| Crystal | Case | Theory | Remark | Adsorption energy, defined as E(adsorbate/surface) − E(surface) − E(free adsorbate) [eV] |
|---|---|---|---|---|
| SiH2Cl2 adsorbed on bare Ru(10-10) | coverage 1.09 per nm², intact | rev-vdW-DF2 | the same calculation in r2SCAN+rVV10 missed its lab check; at best metastable, as a reacted form is lower in r2SCAN+rVV10 | -0.92 |